Calculated properties

| formula | space group | functional | formation energy [eV per atom] |
|---|---|---|---|
| Ti2SbP | R3m | r2SCAN | -0.95 |
| brianite (Na2CaMg(PO4)2) | - | r2SCAN | -2.79 |
| MgCdPdO4 | Imma | r2SCAN | -1.46 |
| La5MnPb3 | Pbcm | r2SCAN | -0.58 |
| Li2AgF4 | C2/c | r2SCAN | -2.35 |
| CsTlGeBr2Cl2 | I4mm | r²SCAN+rVV10 | -1.29 |
| Fr3P2Cl9 | P-3m1 | r²SCAN+rVV10 | -1.48 |
| SrMgNi4 | F-43m | r2SCAN | 0.02 |
| Sc6MnZn5 | Immm | r2SCAN | -0.33 |
| Li2MgPuS4 | P2/m | r2SCAN | -1.66 |
| RhCu3 | Cmmm | r2SCAN | 0.03 |
| CsRb2BP2 | C2/c | r²SCAN+rVV10 | -0.56 |
| Li4CaB10O16(OH)4 | Pnc2 | r2SCAN | -2.42 |
| CaNiRuB2 | I-4m2 | r2SCAN | -0.46 |
| NaAgCuF6 | P4_2nm | r²SCAN+U | -1.83 |
| InTaO4 | C2/m | r2SCAN | -2.58 |